First-principles data

[r²SCAN] orthorhombic MgPd2As in Pnma: unscreened Drude plasma frequency ħω_p = 2.84 eV, lowest bare plasma energy over all polarisations = 2.16 eV, energy of the lowest plasmon mode = 16.04 eV, solar absorptance at zero transmittance = 48 %, T_lum (film thickness 10 nm) = 31 %, energy width ΔE of the hyperbolic window = 0.00 eV
[r²SCAN] trigonal Cs3K2HgF9 in P-3m1: ΔE_hull = 18 meV per atom, cohesive energy (E_coh) = 3.16 eV atom⁻¹, mass density = 4.36 g/cm^3, SOC-corrected formation energy = -2.363 eV atom⁻¹
[r²SCAN] rhombohedral CsTlAg2F6 in R3: average QTAIM charge of Cs = 0.92 e, average QTAIM charge of Tl = 1.89 e, average QTAIM charge of Ag = 0.79 e, average QTAIM charge of F = -0.73 e
[r2SCAN+rVV10] monoclinic NpO2Br in P21/m: average QTAIM charge of Np = 2.67 e, average QTAIM charge of O = -1.07 e, average QTAIM charge of Br = -0.53 e
[HSE06] triclinic C18H14CuN8 in P-1: largest magnitude of the magnetisation integrated over one Cu-centred atomic sphere = 0.76 μB
[r2SCAN shifted to the HSE06 gap+SOC] orthorhombic Tl3PbI5 in P212121: refractive index n along [100] at λ = 589 nm = 2.98, refractive index along the b axis at 589 nm = 3.03, c-axis refractive index at 589 nm = 3.04
[r2SCAN+SOC] monoclinic Cu2GaAlSe2S2 in C2: SOC-induced valence-band spin splitting = 1 meV, spin-splitting parameter α of the valence band = 0.09 eV Å, spin splitting ΔCB = 0.00 meV, CB spin-splitting coefficient α = 0.07 eV Å
[HSE06] monoclinic Cd3Ga2Cl8 in C2/m: computed minimum direct energy gap = 3.85 eV, computed fundamental gap including spin–orbit effects = 3.57 eV